First-principles data

DFT (r2SCAN) predicts that orthorhombic TaW<sub>2</sub> (Fmmm, #69) (+0.75% biaxial strain in the (001) plane) has a near-Fermi-level density of states (DOS, window half-width ≈ 0.2 eV) of 0.443 states/eV per atom, an average band velocity magnitude at E<sub>F</sub> of 7.526 10⁵ m/s, an E(ε) − E(0) of 2.394 meV per atom and an avg. in-plane stress (+ = tension) of 2.990 GPa. DFT-PBEsol gives Au4PbSiP2Sb2 (Amm2) a near-Fermi-level density of states (DOS, window half-width ≈ 0.2 eV) of 0.336 states/eV per atom. DFT-PBEsol predicts that L10 NiCu (P4/mmm) (+1% uniaxial strain along [110], other dimensions held) (remark: doubtful) has a near-Fermi-level density of states (DOS, window half-width ≈ 0.2 eV) of 1.165 states/eV per atom. DFT-PBEsol gives rhombohedral HgRuAs<sub>2</sub> (R3m, #160) (on the lattice of PbRuAs2) a near-Fermi-level density of states (DOS, window half-width ≈ 0.2 eV) of 0.851 states/eV per atom and an average band velocity magnitude at E<sub>F</sub> of 3.460 10⁵ m/s.